DFT results

Formula, Space group, Case, Functional, Remark, Result
clean Cu(111) surface, -, "surface Cu atom (bonded to 9 Cu, and to C and Al of the adsorbate; 0.2 Å above the adsorbate-free surface's top heavy atom) beside intact adsorbed AlMe3, coverage 1.14 × 10¹⁴ cm⁻²", r2SCAN ΔSCF on r2SCAN+rVV10 geometries, "its lab check passed, but had no case like this", Cu 2p3/2 core-electron binding energy (CEBE) from E_F on a scale anchored to one measured line 932.78 eV; Cu 2p3/2 CLS relative to the substrate component -0.02 eV; initial-state Cu 2p3/2 chemical shift referenced to the substrate signal 0.12 eV; screening component of the substrate-referenced copper 2p3/2 binding-energy shift -0.14 eV
orthorhombic germanium(II) selenide, -, point defect Ni_i, G0W0@r2SCAN + r2SCAN+rVV10 relaxation energies, a lower state may be missing; less sure for a partly filled d or f shell; not converged with the cell's size; not checked against measurements, (+/0) charge transition level above the VBM 0.56 eV
low quartz (silicon(IV) oxide), -, "point defect Cu_i, total magnetization (μB): 1 for q = 0, 0 for q = -1, metastable minimum for q = 0", HISS, one charge is never the lowest (negative U); such values missed their lab check, "E_em for electron capture at q = 0 (vertical, if radiative) 3.09 eV; vertical photoionisation energy for electron release from charge state -1 5.62 eV; vertical photoluminescence energy for hole capture at charge -1 3.35 eV; vertical optical ionization energy, hole to the valence band, initial charge state 0 5.88 eV"
the reaction CH3NC(CH3)NCH2* + O* → CH3NC(CH3)NCH* + OH* on Ni(111), -, -, r2SCAN+rVV10//rev-vdW-DF2, not checked against measurements, reaction energy for separately adsorbed reactants and products 0.00 eV
cassiterite (tin(IV) oxide), -, "point defect Ca_Sn, Δμ_i = 0 for all elements, relative to the elemental phases", HSE06, not checked against measurements, defect formation enthalpy with the Fermi energy at midgap 1.78 eV; most stable charge state with the Fermi level at midgap -2 e; charge-state +1 formation energy (E_F at the VB maximum) 2.08 eV; charge-state 0 formation energy (E_F at the VB maximum) 2.69 eV; charge-state -1 formation energy (E_F at the VB maximum) 3.55 eV; charge-state -2 formation energy (E_F at the VB maximum) 4.64 eV
transition state of the second step of aqueous silicon–nitrogen bond cleavage by H2F3⁻ in the silicon nitride model compound Si(OH)3–NHSiH3, -, "3 further explicit waters, etchant at 1 mol/L, associative path; at this point: Si-N breaks", ωB97M-V/SMD//B3LYP-D4, -, WBI of the Si–N bond to the leaving group 0.21; IAO net charge q(Si) of the central atom 1.93 e; net atomic charge of the leaving N from IAO population analysis -0.98 e
clean Mo(110) surface, -, "Cl atom (in Cl3Ta; bonded to Ta, and to Mo of the surface) of reacted TaCl5 (split into Cl3Ta (on Mo) and 2 × Cl (on Mo)), coverage 0.89 × 10¹⁴ cm⁻²", RPBE ΔSCF on r2SCAN+rVV10 geometries, "its lab check passed, but had no case like this; other products may be lower", Cl 2p3/2 core-electron binding energy (CEBE) from E_F on a scale anchored to one measured line 199.36 eV
a-HfO2 with an OH site density of 6.7 sites/nm², -, "tetrakis(dimethylamido)hafnium adsorbed on a full inhibitor layer of benzenethiol (bound by PhSH + OH* → C6H5S* + H2O; 4.2 per nm²), less one molecule per cell,, slab cell with a surface area of 1.19 nm²", transition-state theory on rev-vdW-DF2//r2SCAN+rVV10, not checked against measurements; one patch of a glass that a learned potential made; with estimated vibrations, log10 k_des (k_des in s⁻¹) for desorption of the intact molecule at 150 °C 11.7
low-density amorphous structure of InGaZnO4 at 5.53 grams per cubic centimetre, -, "In atom (bonded to 6 O; 2.64 Å from the defect) at interstitial H (charge +1; as a hydroxyl; nearest metals Zn at 2.4 Å, In at 2.6 Å, In at 2.7 Å, Ga at 2.9 Å and In at 3.4 Å)", r2SCAN, "not checked against measurements; a learned potential made the glass; includes a lasting rearrangement of the glass; without the cell's charged background, about 0.2 eV higher per unit of positive charge; with the core hole its sign may differ", initial-state ΔBE(In 1s) vs. the In mean in the defect-free film 0.07 eV; change in the atom's initial-state In 1s binding energy on introducing the defect -0.06 eV
gaseous CoCl2(AsH3)⁻, -, anion of: (arsine)dichlorocobalt, ωB97M-V//ωB97X-D3(BJ), -, spin multiplicity of the ground state 3
LuCuAs2, No. 129, cell and coordinates from the r²SCAN meta-GGA, r2SCAN + Boltzmann transport with a constant mean free path, "this method missed its lab check; the mean Hall coefficient's sign depends on the scattering that is assumed; the bands' parts of the mean Hall coefficient nearly cancel, so unequal scattering could change even its sign; so anisotropic that a polycrystal's value can lie far from the mean", "low-field Hall coefficient R_0 for H ∥ a at T = 295 K -0.769 ×10⁻¹⁰ m³/C; ordinary Hall coefficient R_0 in the low-field limit (T = 295 K, H ∥ c, negative for electrons) 2.24 ×10⁻¹⁰ m³/C; directional mean of the ordinary Hall coefficient for ω_cτ ≪ 1 at 295 K (R_H < 0 for electrons) 0.234 ×10⁻¹⁰ m³/C"
a-InGaZnO (In:Ga:Zn = 3:2:1), -, "In atom (neighbours O at 2.05, 2.10, 2.11, 2.18 and 2.38 Å; nearest metal In at 3.10 Å; 3.86 Å from the defect) at an O vacancy (charge +1; the missing O was bonded to 2 In and 1 Ga; nearest metals In at 1.8 Å, In at 2.1 Å, Ga at 2.3 Å, In at 3.0 Å and Ga at 3.4 Å)", LAK on r2SCAN geometries, not checked against measurements; a learned potential made the glass; it may ionize in a larger cell; the isotropic part lacks core polarization; this form is never the stable one in HSE06, isotropic ¹¹⁵In HFCC 48.0 MHz; smallest-magnitude eigenvalue of the In-115 hyperfine matrix 47.1 MHz; principal hyperfine parameter A_ii of ¹¹⁵In (second largest in magnitude) 47.3 MHz; principal hyperfine parameter A_ii of ¹¹⁵In (largest in magnitude) 49.7 MHz
bixbyite yttrium sesquioxide, -, "point defect Ir_Y, at the 8a Wyckoff position, CN = 6 (O), d_avg = 2.28 Å, Δμ_i = 0 for all exchanged species, referenced to the pure elements", HSE06, a hybrid suits this metal reservoir poorly; not checked against measurements, defect formation enthalpy with the Fermi energy at midgap 8.74 eV; most stable charge state with the Fermi level at midgap 0.00 e; charge-state +3 formation energy (E_F at the VB maximum) 3.71 eV; charge-state +2 formation energy (E_F at the VB maximum) 4.53 eV; charge-state +1 formation energy (E_F at the VB maximum) 6.17 eV; charge-state 0 formation energy (E_F at the VB maximum) 8.74 eV
clean β-Si3N4(10-10) surface, -, surface Si atom (bonded to 4 N; 0.6 Å below the surface's top heavy atom; one of 3 alike), r2SCAN ΔSCF on r2SCAN+rVV10 geometries, "its lab check passed, but had no case like this", Si 2p3/2 XPS binding energy on the vacuum scale with single-line experimental calibration 108.38 eV; Si 2p3/2 CLS relative to the substrate component 0.99 eV; initial-state Si 2p3/2 chemical shift referenced to the substrate signal 1.06 eV; screening component of the substrate-referenced silicon 2p3/2 binding-energy shift -0.07 eV
the reaction CH3CH* → CH3C* + H* on Co/Si-terminated CoSi(100), -, -, harmonic transition-state theory on optB88-vdW//rev-vdW-DF2, the same calculation in rev-vdW-DF2 missed its lab check on barriers, "log₁₀ of the forward rate constant k_f (s⁻¹) at 200 °C 7.2; log₁₀ of the forward rate constant k_f (s⁻¹) at 300 °C 8.3; log₁₀ of the forward rate constant k_f (s⁻¹) at 400 °C 9.1; log10 of the site-normalized backward rate constant in s⁻¹ at unit coverages, 300 °C 9.5"
interstitial H in amorphous In-Zn oxide (In:Zn = 1:3), -, 153-atom sample no. 7, r2SCAN + transition-state theory, a learned potential made the glass; not checked against measurements, ratio of proton to deuteron diffusivity at 100 °C 1.6; ratio of proton to deuteron diffusivity at 200 °C 1.4; ratio of proton to deuteron diffusivity at 300 °C 1.3; ratio of proton to deuteron diffusivity at 400 °C 1.3
In-N bond oxidation in an aqueous medium with Br2 as the oxidizing agent (InN represented by an In(OH)2(H2O)-NH2 cluster), -, "stepwise oxidative pathway, 1 M etchant, 3 added explicit waters", ωB97M-V/SMD//B3LYP-D4, this method missed its lab check; includes the metal's uptake of water; the metal may hold too few waters, "Gibbs energy of the first intermediate relative to the separated reactants (with the bond whole and no new group other than water on the metal, 25 °C) 1.7 kJ/mol; Gibbs energy of the second intermediate relative to the separated reactants (with the bond whole and no new group other than water on the metal after the oxidant has split, 25 °C) -27.8 kJ/mol; Gibbs free energy of TS3 (In-Br bond formation) relative to the separated reactants at 25 °C -3.8 kJ/mol; Gibbs energy of the third intermediate relative to the separated reactants (with the bond whole and a new group other than water on the metal after the oxidant has split, 25 °C) -40.0 kJ/mol; free energy of the In–N bond-breaking transition state TS4 relative to the isolated reactants at 25 °C -9.2 kJ/mol; relative Gibbs energy of the post-reaction complex (25 °C, separated reactants as zero) -59.4 kJ/mol"
"SiH4 adsorbed on H-terminated Ge(110), with one H on each top Ge atom", -, "molecular adsorption, coverage 0.74 nm⁻²", r2SCAN+rVV10, -, net charge of the adsorbed species by Bader partitioning -0.01 e; vacuum energy level shift on adsorption 0.00 eV
attack of OH⁻ on Si(OH)3-CH2Si(OH)3 (a cluster representing SiC or SiCO) with Si–C cleavage in water, -, "explicit solvation by 3 further H2O, 1 mol dm⁻³ etchant, by an associative mechanism", B3LYP-D4/C-PCM, this method missed its lab check, G(top) − G(bottom) at 25 °C for the two points that set the ωB97M-V barrier 125.6 kJ/mol
"breaking of the Si-N bond in a cluster model of SiCN, Si(NH2)3-N(CH3)2, on reaction with F⁻ in the aqueous phase", -, "explicit solvation by 3 further H2O, 1 mol dm⁻³ etchant, by an associative mechanism", LC-ωPBE-D3(BJ)/SMD//B3LYP-D4, this method missed its lab check; ωB97M-V's Si-N barriers are far below those from measured etch rates, "free energy of activation ΔG_act (25 °C, max. rise from reactants or any prior minimum) 77.1 kJ/mol; common logarithm of the transition-state theory (TST) rate per bond per second in 1 molar etchant at 25 °C -0.7"
reaction MoH2Cp2* → MoH2(cyclo[CCHCHCHCH])(Cp)* + H* on Si-terminated tetragonal MoSi2(112), -, -, rev-vdW-DF2, "the surface itself rearranges; the barrier may be too low, as DFT didn't follow the whole path; a much lower path may exist", "C–H distance in the transition state, breaking bond 1.58 Å; rigid-slab imaginary frequency at the first-order saddle point, given as a positive number 568 cm-1; net adsorbate charge at the transition state from Bader analysis -0.70 e; zero-point energy correction to the forward activation energy -0.18 eV"
"O-covered Ir(111) (0.25 ML, fcc sites, 2×2)", -, "intact adsorbed Zr(NMe2)4, coverage 0.98 × 10¹⁴ cm⁻²", r2SCAN on r2SCAN+rVV10 geometries, -, work function after adsorption 4.10 eV
elemental ruthenium, No. 194, "step along [0001] on the (10-10) surface, (6-1-50) vicinal slab, no reconstruction, step height 1 layer, terrace width 14.8 Å, short first interlayer spacing on the terrace, second-lowest-energy step-edge termination (PBEsol), minimum coordination number 5 at Ru", PBEsol, the same calculation in r2SCAN+rVV10 missed its lab check, step energy per repeat unit along the edge 1150 meV; step formation energy β per unit length 271.4 meV/Å
aqueous [VO(H3SiO4)(OH)2], -, "tetrahedral, singlet, ligand bound by 1 O, protonated at O ×3; ligand, in any protonation state: silicate", B3LYP-D4/C-PCM with no outer waters, -, oxygen–hydrogen bond length for the most positive hydrogen 0.974 Å; ZPE 201.6 kJ/mol; coordination number of vanadium 4
gaseous Ta(NEt)I3, -, name: (ethylimido)triiodotantalum, ωB97M-V without VV10//ωB97X-D3(BJ), not checked against measurements, orientationally averaged static electronic polarizability 27.1 Å^3
ordinary C–C bond in the vicinity of the interface of SiO2 with the polar surfaces of 4H-SiC (model 4), -, "at a depth of 1.1 Å in 4H-SiC, measured from interface 1 between its Si face (0001) and SiO2", HSE06, one site in one model; one charge is only metastable; the defect moves or rebonds away from this site; this method missed its lab check, position of the +1/0 charge transition level relative to the valence-band maximum of 4H-SiC -0.89 eV
gas-phase dissociative ionization e⁻ + Si(allyl)H3 → SiH3⁺ + allyl + 2 e⁻, -, -, r2SCAN-D4//ωB97X-D3(BJ), not checked against measurements, reaction threshold energy from thermochemistry at 0 K 11.01 eV
extra O atom at an interstitial site in a stack of amorphous ZrO2 between TiN(001) electrodes, -, "interface 1, 1.9 Å from the electrode's surface plane, 8.6×10¹³ /cm²", HSE06, one site in one model; includes another atom's leaving its site; includes a wider rearrangement of the stack; the oxide holds a little charge at the Fermi level; only its sign was checked against measurements, electron barrier shift (positive for an increase in effective work function) 0.08 eV
reactant complex of the gas-phase reaction MoO2Br2 + Si(NH2)4 → MoO2(NHSi(NH2)3)Br + HBr, -, singlet; second reactant: a molecular model of an amino group; surface modeled: silicon nitride, ωB97X-D3(BJ), -, entropy change from the isolated reactants at 298 K and 1 bar -186.5 J/(mol K); d(Mo–N) of the additional bond between the reactants 2.39 Å; MBO(Mo–N) for the additional bond between reactants 1 and 2 0.34; q_Hirshfeld (first reactant fragment) -0.29 e
"Rh–Lu pair (neutral atoms, isolated)", -, lowest-energy spin-unrestricted solution found, scalar-relativistic ωB97M-V, unlike r2SCAN's, number of unpaired electrons (n_α − n_β) at r = 0.8 Å 0.00
sublimation 1/2 Ga2(C2H4S2)2(Me)2(s) → GaC3H7S2(g) (C2H4S2 has SMILES [S-]CC[S-]), -, "molecular crystal in the P-1 structure, primitive cell of 1 formula unit", r2SCAN-D4//rev-vdW-DF2, the same calculation in rev-vdW-DF2 missed its lab check on differences between like compounds; a free molecule has an imaginary mode, sublimation energy excluding zero-point and thermal contributions 131.4 kJ/mol; ΔH_sub(298 K) 125.8 kJ/mol
4H-carborundum, -, "Si_C–V_C pair, 4H polytype, charge -1, spin 1/2, on the quasi-cubic site of C and the quasi-cubic site of C, about C1 symmetry, nucleus: Si with 3 C at 1.90 to 1.96 Å, 2.89 Å from the atom with the most spin", r2SCAN on HSE06 geometries, -, spin-up minus spin-down electron count in the atom's Voronoi cell 0.190 electrons